First-principles data

## rhombohedral Sb2Te3 (space group R-3m), Sc substituting for Sb, 1 in 14
r²SCAN results
calculated largest energy gap near the Fermi level: 0.678 eV
calculated energy gap between occupied and unoccupied states: 0.678 eV
experiment: undoped Sb2Te3 (R-3m): band gap 0.3 eV (300 K)

## TlCoB<sub>2</sub>O<sub>6</sub> (space group R-3), neutral oxygen monovacancy (V<sub>O</sub>), cell size N<sub>atoms</sub> = 30
r²SCAN results
calculated largest energy gap near the Fermi level: 0.770 eV
calculated energy gap between occupied and unoccupied states: 0.000 eV

## ordered ZnS<sub>0.5</sub>Se<sub>0.5</sub> (space group Pm), neutral sulfur-on-selenium antisite (S<sub>Se</sub>) (site 3 of 3), cell size N<sub>atoms</sub> = 24
DD-RSH-CAM results
calculated largest energy gap near the Fermi level: 3.344 eV
calculated energy gap between occupied and unoccupied states: 3.344 eV

## MgH6Cu3O6Cl2 (space group P-3m1), neutral O vacancy, 36-atom cell
HSE results
remark: doubtful
calculated largest energy gap near the Fermi level: 1.843 eV